DFT results

With TPSS, we obtain for SrPd2As2 [I4/mmm] (at 8 GPa) a density of states within about 0.2 eV of the Fermi level of 0.358 states/eV per atom.
Calculations on Hf2Zr2C3N [R-3m] (+1% biaxial strain in the (0001) plane, other dimensions held) with r2SCAN meta-GGA yield a density of states within about 0.2 eV of the Fermi level of 0.135 states/eV per atom, an energy relative to the unstrained cell of 4.559 meV/atom and a mean in-plane stress, positive in tension of 5.892 GPa.
With r2SCAN meta-GGA, we obtain for Hf₄CN₃ [Cmmm] (+3% biaxial strain in the (100) plane, other dimensions held) a density of states within about 0.2 eV of the Fermi level of 0.258 states/eV per atom, an energy relative to the unstrained cell of 41.01 meV/atom and a mean in-plane stress, positive in tension of 17.57 GPa.
With DFT-LDA, we obtain for Mn2CuSSe2 [P3m1] a density of states within about 0.2 eV of the Fermi level of 0.533 states/eV per atom, a spin polarisation near the Fermi level of -12.83 % and a largest spin moment on one atom of 3.795 μB.
With PW91, we obtain for TaMoN [P3m1] (on the lattice of HfMoN) a density of states within about 0.2 eV of the Fermi level of 0.670 states/eV per atom and a mean Fermi velocity of 5.054 10⁵ m/s.
With DFT (PBE), we obtain for LiPtF6 [R-3] (+1% uniaxial strain along [0001]) a density of states within about 0.2 eV of the Fermi level of 1.015 states/eV per atom, an energy relative to the unstrained cell of 0.100 meV/atom and a uniaxial stress, positive in tension of 0.364 GPa.
With DFT (PBE), we obtain for LaAgCu [P6̄m2] (+0.75% shear strain between [1-100] and [11-20]) a density of states within about 0.2 eV of the Fermi level of 0.717 states/eV per atom, a mean Fermi velocity of 4.774 10⁵ m/s, an energy relative to the unstrained cell of 0.010 meV/atom and a shear stress of 0.052 GPa.
With RPBE, we obtain for YTiSi [P4/nmm] a density of states within about 0.2 eV of the Fermi level of 1.047 states/eV per atom.
With DFT (PBEsol), we obtain for hcp tantalum [P6₃/mmc] a density of states within about 0.2 eV of the Fermi level of 1.260 states/eV per atom, a mean Fermi velocity of 4.764 10⁵ m/s and an energy relative to the bcc structure of 292.6 meV/atom.
Calculations on In2AlAsSb2 [P3m1] (on the lattice of Ga2AlAsSb2) with PBE+D3(BJ) yield a density of states within about 0.2 eV of the Fermi level of 0.042 states/eV per atom.
With WC, we obtain for a 2D slab of AgGaSSe a density of states within about 0.2 eV of the Fermi level of 0.733 states/eV per atom.
With DFT (PBEsol), we obtain for CsCl-type CuZr a density of states within about 0.2 eV of the Fermi level of 1.360 states/eV per atom, a mean Fermi velocity of 2.983 10⁵ m/s and an energy relative to the Cm structure of 31.57 meV/atom.